Simulation summary

| formula | space group | system | theory | remark | result |
|---|---|---|---|---|---|
| pirquitasite (Ag₂ZnSnS₄) | I-4 | N_S center | DD-RSH-CAM | - | transition level above valence band (0/-1) 0.97 eV; transition level below conduction band (0/-1) 1.15 eV |
| orthorhombic BaSiN₂ | Cmce | C_N center, Wyck. 8e, frac. coords [0.25, 0.4, 0.25] | r2SCAN with HSE06 band edges | - | transition level above valence band (+1/0) 0.61 eV; transition level below conduction band (+1/0) 3.51 eV; transition level above valence band (0/-1) 1.55 eV; transition level below conduction band (0/-1) 2.57 eV |
| rhombohedral La₂OSeF₂ | R-3m | Hᵢ center | HSE06 | - | transition level above valence band (+1/-1) 2.01 eV; transition level below conduction band (+1/-1) 1.76 eV |
| hexagonal BaZn(CO₃)F₂ | P6₃/m | F_O center | HSE06 | further charges may be stable | transition level above valence band (+1/-1) 4.24 eV; transition level below conduction band (+1/-1) 2.91 eV |
| C18H18Br2N2 | P21/c | N vacancy | HSE06 | - | transition level above valence band (+1/0) 1.06 eV; transition level below conduction band (+1/0) 3.09 eV |
| triclinic ZnGa₃ON₃ | P1 | V_O center, Wyckoff position 1a (0.48, 0.48, 0.7) | r2SCAN with HSE06 band edges | further charges may be stable | transition level above valence band (+2/0) 0.90 eV; transition level below conduction band (+2/0) 1.71 eV |
| cubic Ag₃Sn₂Ge₃P₆ | I-43m | V_Ag center | DD-RSH-CAM | - | transition level above valence band (0/-1) 0.02 eV; transition level below conduction band (0/-1) 0.38 eV |
| Cu3SbSe3 | Pnma | interstitial Sb | HSE06 | further charges may be stable | transition level above valence band (+3/+1) 0.24 eV; transition level below conduction band (+3/+1) 1.08 eV; transition level above valence band (+1/0) 0.46 eV; transition level below conduction band (+1/0) 0.86 eV; transition level above valence band (0/-1) 0.61 eV; transition level below conduction band (0/-1) 0.71 eV |
| monoclinic AuInS | P2₁/c | Hᵢ center | HSE06 | further charges may be stable | transition level above valence band (+1/-1) 1.32 eV; transition level below conduction band (+1/-1) 0.07 eV |
| monoclinic Rb₂YScTe₄ | P2/m | N_Te center, lattice site 2m, reduced coordinates (0.24, 0, 0.7) | HSE06 | - | transition level above valence band (0/-1) 0.04 eV; transition level below conduction band (0/-1) 1.72 eV |
| monoclinic PdGeO₄ | C2/m | Al_Ge center | r2SCAN+rVV10 with HSE06 band edges | - | transition level above valence band (+1/0) 0.78 eV; transition level below conduction band (+1/0) 2.33 eV; transition level above valence band (0/-1) 1.24 eV; transition level below conduction band (0/-1) 1.87 eV |
| tetragonal Sr₄As₂O | I4/mmm | F_O center | DD-RSH-CAM | - | transition level above valence band (+1/0) 2.07 eV; transition level below conduction band (+1/0) 0.00 eV |